DFT results

PET-OMAD-S (machine-learned potential) gives CdAlSbSe in R3m, No. 160 a Voigt–Reuss–Hill shear modulus of 20.45 GPa, an aggregate Young's modulus Y (VRH) of 53.98 GPa, a single-crystal elastic constant C11 of 81.89 GPa, a single-crystal elastic constant C12 of 35.40 GPa, a single-crystal elastic constant C13 of 31.42 GPa and a single-crystal elastic constant C33 of 88.97 GPa. MACE-MPA-0 (machine-learned potential) gives CrCo8 in I4/mmm, No. 139 a Voigt–Reuss–Hill shear modulus of 111.1 GPa, an aggregate Young's modulus Y (VRH) of 282.6 GPa, a single-crystal elastic constant C11 of 385.0 GPa, a single-crystal elastic constant C12 of 83.32 GPa, a single-crystal elastic constant C13 of 158.6 GPa and a single-crystal elastic constant C33 of 287.7 GPa.